crystal; space group; case; theory; remark; isotropic ¹¹B hyperfine coupling a [MHz]; axial ¹¹B hyperfine coupling b (A∥ = a + 2b) [MHz]; quadrupole coupling eQVzz/h of ¹¹B [MHz]; net spin on the atom (in its Voronoi cell) [electrons]
BN; F-43m; complex formed by silicon on the boron site and carbon on the boron site (SiB–CB), charge +1, spin 1/2, about Cs symmetry, nucleus: B with 4 N at 1.54 to 1.57 Å, 2.32 Å from the atom with the most spin; PBEsol on HSE06 geometries; this charge is never the stable one; 16.3; 1.18; 0.34; 0.020